Within BEEF-vdW, a (110) film of Fe2Ge (about 11 Å thick, with Ru for the outermost Fe) is found to have a computed band gap of 0.00 eV.